Calculated properties

Formula & Case & Theory & Remark & Ru 3d5/2 BE (vs. E$_F$, one-point calibration to experiment) [eV] & Ru 3d5/2 BE shift from the substrate signal [eV] \\
\hline
clean Ru(0001) surface & surface Ru atom (bonded to 9 Ru, and to Hf of the adsorbate; 0.1 Å below the adsorbate-free surface's top heavy atom) beside intact adsorbed Hf(OiPr)4, coverage 0.63 × 10¹⁴ cm⁻² & RPBE ΔSCF on r2SCAN+rVV10 geometries & its lab check passed, but had no case like this & 279.49 & -0.50 \\